Calculated properties

## Fe2O5Sr3 (Immm)
DFT (PBEsol) results
remark: doubtful; without LO-TO splitting
maximum zone-center phonon frequency (no LO-TO splitting): 585 1/cm

## AlNb5 (Cmmm), external pressure of 7.5 GPa
DFT (r2SCAN) results
remark: without LO-TO splitting
maximum zone-center phonon frequency (no LO-TO splitting): 342 1/cm

## BeZn2Te3 (P3m1)
DFT (r2SCAN) results
remark: without LO-TO splitting
maximum zone-center phonon frequency (no LO-TO splitting): 462 1/cm

## Al3As3GaSb (Cm), (100) plane strained biaxially by -0.5%
hybrid DFT (HSE06) results
remark: without LO-TO splitting
maximum zone-center phonon frequency (no LO-TO splitting): 366 1/cm

## AsCa4P2Rb (P4/mmm)
DFT (LDA) results
remark: without LO-TO splitting
maximum zone-center phonon frequency (no LO-TO splitting): 291 1/cm

## AgAuBaGeSn (C2)
hybrid DFT (HSE06) results
remark: without LO-TO splitting
maximum zone-center phonon frequency (no LO-TO splitting): 167 1/cm

## AlAsBiIn (P-4m2)
DFT (r2SCAN) results
remark: without LO-TO splitting
maximum zone-center phonon frequency (no LO-TO splitting): 328 1/cm

## V4WZr (F-43m)
DFT (r2SCAN) results
remark: without LO-TO splitting
maximum zone-center phonon frequency (no LO-TO splitting): 337 1/cm